Computed values

Ca4Mn3O15B3C (P63); r2SCAN+U and HSE06; frequency of the strongest IR mode: 1234 cm-1; integrated intensity of the strongest infrared absorption band: 4531 km/mol; combined IR intensity of all vibrational modes: 21584 km/mol; maximum polar LO phonon wavenumber: 1529 cm-1
Mo2Cs3O6F3 (P63/mmc); DFT (r2SCAN); frequency of the strongest IR mode: 877 cm-1; integrated intensity of the strongest infrared absorption band: 2945 km/mol; combined IR intensity of all vibrational modes: 4663 km/mol; maximum polar LO phonon wavenumber: 946 cm-1
vistepite (SnMn4H2Si4B2O18); r2SCAN+U and HSE06; frequency of the strongest IR mode: 936 cm-1; integrated intensity of the strongest infrared absorption band: 3139 km/mol; combined IR intensity of all vibrational modes: 24607 km/mol; maximum polar LO phonon wavenumber: 3515 cm-1
MnPtF6 (manganese platinum fluoride) (R-3); r2SCAN+U and HSE06; frequency of the strongest IR mode: 554 cm-1; integrated intensity of the strongest infrared absorption band: 970 km/mol; combined IR intensity of all vibrational modes: 2005 km/mol; maximum polar LO phonon wavenumber: 637 cm-1
CsLaCdTe3 (cesium lanthanum cadmium telluride) (Cmcm); r2SCAN+rVV10 and r2SCAN; frequency of the strongest IR mode: 106 cm-1; integrated intensity of the strongest infrared absorption band: 275 km/mol; combined IR intensity of all vibrational modes: 776 km/mol; maximum polar LO phonon wavenumber: 167 cm-1
Sr2PdIrO6 (strontium palladium iridium oxide) (C2/m); r2SCAN and HSE06; frequency of the strongest IR mode: 596 cm-1; integrated intensity of the strongest infrared absorption band: 2176 km/mol; combined IR intensity of all vibrational modes: 9516 km/mol; maximum polar LO phonon wavenumber: 725 cm-1
NaGdSe2 (R-3m); r2SCAN+rVV10 and HSE06; frequency of the strongest IR mode: 146 cm-1; integrated intensity of the strongest infrared absorption band: 537 km/mol; combined IR intensity of all vibrational modes: 906 km/mol; maximum polar LO phonon wavenumber: 221 cm-1
Ba2Cu2ThSe5 (barium copper thorium selenide) (C2/m); r2SCAN+rVV10 and r2SCAN; frequency of the strongest IR mode: 135 cm-1; integrated intensity of the strongest infrared absorption band: 525 km/mol; combined IR intensity of all vibrational modes: 1718 km/mol; maximum polar LO phonon wavenumber: 219 cm-1
Cu6NbVSe8 (copper niobium vanadium selenide) (P-42m); DFT (r2SCAN); frequency of the strongest IR mode: 316 cm-1; integrated intensity of the strongest infrared absorption band: 148 km/mol; combined IR intensity of all vibrational modes: 463 km/mol; maximum polar LO phonon wavenumber: 353 cm-1
κ-gallia; DFT (r2SCAN); frequency of the strongest IR mode: 456 cm-1; integrated intensity of the strongest infrared absorption band: 238 km/mol; combined IR intensity of all vibrational modes: 3405 km/mol; maximum polar LO phonon wavenumber: 778 cm-1
AgCu2TaS4 (silver copper tantalum sulfide) (P-42m); DFT (r2SCAN); frequency of the strongest IR mode: 400 cm-1; integrated intensity of the strongest infrared absorption band: 313 km/mol; combined IR intensity of all vibrational modes: 463 km/mol; maximum polar LO phonon wavenumber: 410 cm-1
dysprosium chromate(V) (DyCrO4) (I4122); r2SCAN+U and HSE06; frequency of the strongest IR mode: 763 cm-1; integrated intensity of the strongest infrared absorption band: 2192 km/mol; combined IR intensity of all vibrational modes: 5736 km/mol; maximum polar LO phonon wavenumber: 948 cm-1
CdHgAsBr (Pmma); r2SCAN+rVV10 and r2SCAN; frequency of the strongest IR mode: 242 cm-1; integrated intensity of the strongest infrared absorption band: 80.3 km/mol; combined IR intensity of all vibrational modes: 358 km/mol; maximum polar LO phonon wavenumber: 253 cm-1
MoSb4O12 (I4/mmm); r2SCAN+U and HSE06; frequency of the strongest IR mode: 728 cm-1; integrated intensity of the strongest infrared absorption band: 3225 km/mol; combined IR intensity of all vibrational modes: 14355 km/mol; maximum polar LO phonon wavenumber: 896 cm-1
Mg2ZnTe3 (magnesium zinc telluride) (Cc); r2SCAN+rVV10 and r2SCAN; frequency of the strongest IR mode: 241 cm-1; integrated intensity of the strongest infrared absorption band: 258 km/mol; combined IR intensity of all vibrational modes: 1338 km/mol; maximum polar LO phonon wavenumber: 286 cm-1
chromous phosphate (Cr3(PO4)2) (P21/c); r2SCAN+U and PBEsol+U; frequency of the strongest IR mode: 954 cm-1; integrated intensity of the strongest infrared absorption band: 2028 km/mol; combined IR intensity of all vibrational modes: 8407 km/mol; maximum polar LO phonon wavenumber: 1189 cm-1
Bi2TiO5 (bismuth titanium oxide) (C2/c); DFT (r2SCAN); frequency of the strongest IR mode: 456 cm-1; integrated intensity of the strongest infrared absorption band: 1638 km/mol; combined IR intensity of all vibrational modes: 10358 km/mol; maximum polar LO phonon wavenumber: 818 cm-1
SrP8N14 (Cmcm); DFT (r2SCAN); frequency of the strongest IR mode: 1087 cm-1; integrated intensity of the strongest infrared absorption band: 3982 km/mol; combined IR intensity of all vibrational modes: 32510 km/mol; maximum polar LO phonon wavenumber: 1579 cm-1
tetragonal barium acetylide (I4/mmm); DFT (r2SCAN); frequency of the strongest IR mode: 163 cm-1; integrated intensity of the strongest infrared absorption band: 591 km/mol; combined IR intensity of all vibrational modes: 876 km/mol; maximum polar LO phonon wavenumber: 309 cm-1
Mg3CdSe4 (magnesium cadmium selenide) (P-43m); r2SCAN+rVV10 and r2SCAN; frequency of the strongest IR mode: 279 cm-1; integrated intensity of the strongest infrared absorption band: 1576 km/mol; combined IR intensity of all vibrational modes: 1995 km/mol; maximum polar LO phonon wavenumber: 333 cm-1
3R-copper(I) aluminate; DFT (r2SCAN); frequency of the strongest IR mode: 507 cm-1; integrated intensity of the strongest infrared absorption band: 1633 km/mol; combined IR intensity of all vibrational modes: 2607 km/mol; maximum polar LO phonon wavenumber: 881 cm-1
Hf2MoO6 (hafnium molybdenum oxide) (P-1); r2SCAN+U and HSE06; frequency of the strongest IR mode: 402 cm-1; integrated intensity of the strongest infrared absorption band: 2108 km/mol; combined IR intensity of all vibrational modes: 10476 km/mol; maximum polar LO phonon wavenumber: 786 cm-1
half-Heusler IrZrAs (F-43m); DFT (r2SCAN); frequency of the strongest IR mode: 220 cm-1; integrated intensity of the strongest infrared absorption band: 369 km/mol; combined IR intensity of all vibrational modes: 701 km/mol; maximum polar LO phonon wavenumber: 238 cm-1
Mg5TeSe4 (I-4m2); r2SCAN+rVV10 and r2SCAN; frequency of the strongest IR mode: 273 cm-1; integrated intensity of the strongest infrared absorption band: 1308 km/mol; combined IR intensity of all vibrational modes: 2792 km/mol; maximum polar LO phonon wavenumber: 334 cm-1
Y2P4O13 (C2221); DFT (r2SCAN); frequency of the strongest IR mode: 1210 cm-1; integrated intensity of the strongest infrared absorption band: 2613 km/mol; combined IR intensity of all vibrational modes: 15626 km/mol; maximum polar LO phonon wavenumber: 1345 cm-1
Sr3In2F12 (strontium indium fluoride) (P4/mbm); DFT (r2SCAN); frequency of the strongest IR mode: 197 cm-1; integrated intensity of the strongest infrared absorption band: 850 km/mol; combined IR intensity of all vibrational modes: 3625 km/mol; maximum polar LO phonon wavenumber: 490 cm-1
Dy3SbO3 (C2/m); DFT (r2SCAN); frequency of the strongest IR mode: 360 cm-1; integrated intensity of the strongest infrared absorption band: 1847 km/mol; combined IR intensity of all vibrational modes: 7163 km/mol; maximum polar LO phonon wavenumber: 585 cm-1
SnInO2F (P4mm); r2SCAN+rVV10 and r2SCAN; frequency of the strongest IR mode: 267 cm-1; integrated intensity of the strongest infrared absorption band: 1217 km/mol; combined IR intensity of all vibrational modes: 3157 km/mol; maximum polar LO phonon wavenumber: 646 cm-1
CsErS2 (cesium erbium sulfide) (P63/mmc); r2SCAN+rVV10 and r2SCAN; frequency of the strongest IR mode: 178 cm-1; integrated intensity of the strongest infrared absorption band: 1063 km/mol; combined IR intensity of all vibrational modes: 1393 km/mol; maximum polar LO phonon wavenumber: 297 cm-1
AuCrS2 (gold chromium sulfide) (R-3m); PBEsol+U; frequency of the strongest IR mode: 367 cm-1; integrated intensity of the strongest infrared absorption band: 336 km/mol; combined IR intensity of all vibrational modes: 368 km/mol; maximum polar LO phonon wavenumber: 435 cm-1
Tl4CdI6 (P4/mnc); r2SCAN+rVV10 and r2SCAN; frequency of the strongest IR mode: 42 cm-1; integrated intensity of the strongest infrared absorption band: 197 km/mol; combined IR intensity of all vibrational modes: 958 km/mol; maximum polar LO phonon wavenumber: 160 cm-1
Mg2HgZn2Se5 (magnesium mercury zinc selenide) (I-4m2); r2SCAN+rVV10 and r2SCAN; frequency of the strongest IR mode: 283 cm-1; integrated intensity of the strongest infrared absorption band: 532 km/mol; combined IR intensity of all vibrational modes: 2327 km/mol; maximum polar LO phonon wavenumber: 349 cm-1